Within r2SCAN meta-GGA, Mg17IrAl11 (Cm) is found to have a zz component of the Ir electric-field-gradient tensor in its principal axis system of -3.67 ×10²¹ V/m², a (V_xx − V_yy)/V_zz at the Ir site of 0.05, a magnitude of C_Q(Ir) of 72.3 MHz and a highest nuclear quadrupole resonance frequency of iridium of 36.2 MHz.
monoclinic Sr₂Sb₂O₂Se₃ (C2/m, monoclinic) was studied in r²SCAN shifted to the HSE06 gap, where its direct-transition absorption coefficient α(589 nm) equals 21 per μm.
tetragonal PtCu₂ (I4₁/amd, tetragonal) was studied in r2SCAN meta-GGA, where its zz component of the Pt electric-field-gradient tensor in its principal axis system equals 4.49 ×10²¹ V/m² and its (V_xx − V_yy)/V_zz at the Pt site equals 0.35.
Within r²SCAN with HSE06 band edges, W_Mo in hexagonal MoO₃ (molybdenum(VI) oxide) (P6₃/m, hexagonal) (in equilibrium with the phases into which the crystal would decompose) is found to have a defect formation energy at mid-gap of 0.59 eV.
Within r²SCAN+rVV10 with HSE06 band edges, a tetragonal Ba₃TiS₅ (001)/tetragonal bismuth oxyfluoride (001) stack (remark: this method missed its lab check) is found to have a barrier height for electrons going from BiOF to Ba₃TiS₅ of 0.47 eV.
cubic NiIn₄ (Im3̄m, cubic) was studied in r2SCAN meta-GGA, where its energy above the ground-state hull equals 55 meV per atom.
Within r2SCAN meta-GGA, orthorhombic Ti₂NiPt (Pmmn, orthorhombic) is found to have a zz component of the Pt electric-field-gradient tensor in its principal axis system of 26.9 ×10²¹ V/m² and a (V_xx − V_yy)/V_zz at the Pt site of 0.12.
Within r²SCAN+rVV10 with HSE06 band edges, P3121 Te(10-10) on Fm-3m PbSe(110) (remark: this method missed its lab check) is found to have a barrier height for electrons going from PbSe to Te of -0.12 eV.
Pr_Cd in beta-NaFeO2-type cadmium germanium nitride (in equilibrium with the phases into which the crystal would decompose) was studied in r²SCAN with HSE06 band edges (remark: further charges may be stable), where its defect formation energy at mid-gap equals -0.20 eV.
Within r²SCAN with HSE06 band edges, Mg_Cd in orthorhombic MgCd₃O₄ (Pmmm, orthorhombic) (site 2t at 0.5 0.5 0.24, in the growth that favours it most) is found to have a charge-state 0 formation energy (E_F at the VB maximum) of 0.12 eV.
Within r²SCAN + spin-orbit coupling, Ni3Cu4Zn (C2/m) is found to have a magneto-crystalline anisotropy energy density K_MCA of 0.10 MJ/m³ and a magnetic anisotropy energy (MAE) of 0.019 meV per magnetic atom.
YCo2As2 (P4/nmm) was studied in r²SCAN + spin-orbit coupling, where its orbital contribution to the Y magnetic moment with spins oriented along the a axis equals -0.005 μB.
Within r²SCAN+rVV10, rhombohedral BaHgGa₂Cl₈ (R3̄, rhombohedral) is found to have a zz component of the Hg electric-field-gradient tensor in its principal axis system of -0.72 ×10²¹ V/m² and a (V_xx − V_yy)/V_zz at the Hg site of 0.00.
Within HSE06 + spin-orbit coupling, orthorhombic Ba₃AlP₃ (Cmce, orthorhombic) is found to have an undoped Seebeck coefficient at 600 K of -250 μV/K.
Within r2SCAN meta-GGA, triclinic AgS₂O₇ (silver(II) disulfate) (P1̄, triclinic) (at 300 K) is found to have a 4ph percentage of the scattering rate of heat-carrying modes of 13 and a percent of lattice heat conduction due to interband phonon tunneling of 20.
Within r2SCAN meta-GGA, monoclinic BaPt₂Si₂ (C2/m, monoclinic) is found to have a zz component of the Pt electric-field-gradient tensor in its principal axis system of 24.5 ×10²¹ V/m² and a (V_xx − V_yy)/V_zz at the Pt site of 0.66.